DFT results

With GGA-PBEsol, we obtain for Al2La2Se3S (space group Cm, #8) an E_form of -1.42 eV per atom.

Calculations on W4La2SiGe3C2 (space group I4mm, #107) with MS1 yield an atomic volume of 16.6 Å3/atom.

Calculations on AgFeCa2O6 (space group R-3, #148) with CHGNet 0.3.0 (machine-learned potential) yield an atomic volume of 12.0 Å3/atom.

Calculations on Cs2SI4 (space group I4/mmm, #139) with PET-MAD-S 1.6 (machine-learned potential) yield an atomic volume of 51.5 Å3/atom.

Calculations on perovskite NiLaO3 (space group R-3c, #167) with DFT-LDA (remark: doubtful: it includes the strain energy of another functional's geometry) yield an E_form of -2.51 eV per atom.

With HSE, we obtain for Tl2FrCl3 (space group I4/mmm, #139) a calculated E_gap of 4.10 eV.

With HSE, we obtain for ScCdAsSe (space group R3m, #160) (fixed CdYAsSe cell) a calculated lowest direct band-gap energy E_dir of 2.483 eV.

With r²SCAN, we obtain for TaAgTe3 (space group Cmcm, #63) a calculated E_gap of 0.00 eV.

With HSE, we obtain for GeNbSi2C3Sn (space group Cm) (on the lattice of GePbSi2C3Sn) an average DOS within approximately ±0.2 eV of the Fermi level of 0.380 states/eV per atom.

Calculations on TiLi4S4 (space group I-42m, #121) with PBEsol+SOC yield an E_form of -1.34 eV per atom.

With r²SCAN, we obtain for BaScAgS2Se (space group Cmcm) (at 3 GPa) a static dielectric constant of 21.8.

Calculations on Ba3AsCl3 (space group Pm-3m, #221) (fixed Sr3AsCl3 cell) with HSE yield a calculated lowest direct band-gap energy E_dir of 1.072 eV.